First-principles data

## triclinic B3C6PN2 [P1, no. 1]
DFT-PBEsol results
hole conductivity effective mass (directional harmonic mean): 0.373 m₀
G_VRH: 347.1 GPa
Young's modulus (Voigt–Reuss–Hill average): 774.0 GPa
Γ-point frequency of the computational cell's topmost phonon branch: 1161 1/cm
enthalpy of mixing ΔH_mix from the Pmm2 end members BC2N and BC2P: 110.9 meV per atom

## monoclinic Mg6SeSTe4 [C2/m, no. 12]
DFT-PBEsol results
remark: doubtful
conduction-band effective mass: 0.24 m₀

## Hf3ZrC2N2 [I4/mmm], neutral Zr vacancy, 32-atom cell
DFT (r2SCAN) results
mean radial displacement of the defect's first coordination shell (positive outward): 0.091 Å
maximum atomic displacement in the host lattice: 0.095 Å

## rhombohedral Ga5P2As3 [R3m, no. 160], (11-20) surface plane, 3.9 Å film
DFT-PBEsol results
ionisation energy: 5.35 eV

## Ti3MoN2 [Imm2]
PET-OMat-S (machine-learned potential) results
remark: without LO-TO splitting
top zone-centre optical mode: 633 1/cm

## fluorite-type Al2Cu, (1 1 0) surface plane, 6.1 Å film
PBE+D3 results
computed band gap E_g: 0.00 eV
measured: bulk Al2Cu (Al2Cu type, I4/mcm): band gap 0 eV (a metal, no gap)

## hexagonal SrCaMg4 [P63mc, no. 186], (10-10) surface plane, 11.0 Å film
DFT-PBEsol results
computed band gap E_g: 0.00 eV

## black arsenic, neutral As(i) center, 24-atom cell
PBE+D3(BJ) results
mean density of states in a window of roughly ±0.4 eV centred on E_F: 0.263 states/eV per atom

## monoclinic TaWSe4 [C2/m, no. 12], 2D sheet, 1 layer
PBE+D3(BJ) results
WF: 5.27 eV

## rhombohedral BiSbSe2Te [R3m, no. 160], 2D sheet, 3 layers
PBE+D3(BJ) results
electron affinity (EA): 4.76 eV

## B20 NiSi [P213], (001) surface, 8.9 Å film
DFT-PBEsol results
surface energy: 1.09 J/m²

## TiTaAl4 [Amm2]
DFT-PBE results
average volume per atom: 16.3 A^3/atom

## rhombohedral Mg3Zn3Se5O [R3, no. 146], neutral V(Zn) center (site 2 of 3), 24-atom cell, from the pure elements
DFT-PBEsol results
E_f: 3.20 eV

## titanium dioxide(B), (0 0 1) surface plane, 12.5 Å film
DFT-PBEsol results
average nearest-neighbor distance: 1.852 Å
height difference between the highest and lowest nuclei in the film: 10.88 Å
minimum interatomic distance: 1.778 Å

## Pt2Mo-type VNi2 [Immm], (001) surface, 3.8 Å film
DFT-PBEsol results
WF: 5.07 eV

## PdAuSn8 [C222], (010) surface, 17.6 Å film
DFT-PBEsol results
remark: doubtful
mean density of states in a window of roughly ±0.2 eV centred on E_F: 0.457 states/eV per atom